Ga2AlN3 in P3m1 was studied in GGA-PBE, where its electron band mass equals 0.19 mₑ.
Within PW91, LaHfNO2 in Imma (remark: doubtful) is found to have an electron band mass of 0.68 mₑ.
Within GGA-PBEsol, YGaAlN3 in Cm is found to have an electron band mass of 0.63 mₑ.
A sheet of Sb2SeTe2 was studied in PBE+D3(BJ), where its electron band mass equals 0.10 mₑ.
Within DFT-LDA, Y3AlO6 in R3 is found to have an electron band mass of 0.55 mₑ.
A 2D form of Pb3GeSSe2Te (uniaxially strained by +1.5% along a shortest lattice vector, transverse dimensions unchanged) was studied in GLLB-SC, where its electron band mass equals 0.18 mₑ.
CsLuTi2O6 in Amm2 (pressurized to 3 GPa) was studied in mBJ, where its electron band mass equals 1.94 mₑ.
PbTa2O6 in R3 was studied in GGA-PBEsol, where its electron band mass equals 1.06 mₑ.
Within DFT-LDA, CdS in P63mc (keeping the CdSe lattice) is found to have an electron band mass of 0.08 mₑ. In the lab, unstrained CdS (P63mc) shows an electron mass of 0.2 m_e (0 K).
K2TaBiO6 in Fm-3m was studied in r²SCAN, where its electron band mass equals 0.27 mₑ.
Within r²SCAN, AuBiNF in P3m1 is found to have an electron band mass of 0.44 mₑ.
Y2CdSe4 in P3m1 (at 0.5 GPa) was studied in revTPSS, where its electron band mass equals 0.79 mₑ.
Within r²SCAN, ottemannite Sn2S3 (remark: doubtful) is found to have an electron band mass of 0.54 mₑ.
Within WC, cubic perovskite BaTiO3 (+1.8% [001]/[110] shear strain) (remark: doubtful: the result may have an error that comes from the set-up or the analysis) is found to have an electron band mass of 0.57 mₑ. Experiment gives unstrained BaTiO3 (phase not stated) an electron mass of 10 m_e (smallest effective mass, slightly oxygen-deficient).
Within WC, ZrGe2N4 in R3m is found to have an electron band mass of 0.13 mₑ.
HfTi3O8 in Cm was studied in r2SCAN+rVV10 (remark: doubtful), where its electron band mass equals 2.57 mₑ.
CaSrHf2O6 in Amm2 was studied in GGA-PBE, where its electron band mass equals 0.78 mₑ.
BaSrZr2O6 in Amm2 ((001) plane strained biaxially by +4.5%, remaining dimensions unchanged) was studied in GGA-PBE, where its electron band mass equals 0.58 mₑ.
Ag5NS4Cl2 in Amm2 was studied in GGA-PBEsol, where its electron band mass equals 0.26 mₑ.
Within r²SCAN, LaLuO3 in P3m1 is found to have an electron band mass of 1.13 mₑ.
Within DFT-LDA, ordered W0.25Mo0.75Te2 in Pmm2 (remark: doubtful) is found to have an electron band mass of 0.48 mₑ.
Tl3AsS3 in R3m was studied in GGA-PBEsol, where its electron band mass equals 0.31 mₑ.
Mg2Zn2SeTe3 in Pm ((001) plane strained biaxially by +3%, remaining dimensions unchanged) was studied in GGA-PBEsol, where its electron band mass equals 0.10 mₑ.
Within GGA-PBEsol, Ga5AlP3As3 in Cm (-2% uniaxial strain along [100]) is found to have an electron band mass of 0.11 mₑ.
Rh2O3 in R-3c (+2% equibiaxial strain in (0001)) was studied in r2SCAN+D3(BJ), where its electron band mass equals 2.19 mₑ.
Within r2SCAN+rVV10, NaBiHf2O6 in R3 is found to have an electron band mass of 0.57 mₑ.
Within GLLB-SC, Li2ZnSnSe4 in I-4 is found to have an electron band mass of 0.32 mₑ.
MgGeN2 in P21/c (-2% equibiaxial strain in (010)) was studied in GGA-PBE, where its electron band mass equals 0.24 mₑ.
Within DFT-LDA, GeBi3SbSe7 in P3m1 (remark: doubtful: the gap is so narrow that the bands may be inverted) is found to have an electron band mass of 0.13 mₑ.
wurtzite CdTe in P63mc was studied in PW91, where its electron band mass equals 0.05 mₑ. Experimentally, CdTe (zincblende, F-43m) has an electron mass of 0.1 m_e.
Within GGA-PBEsol, K2ZnO2 in Immm is found to have an electron band mass of 0.40 mₑ.
Within GGA-PBE, Sn2GeSiO8 in Pmmm ((100) plane strained biaxially by +2%, remaining dimensions unchanged) is found to have an electron band mass of 0.18 mₑ.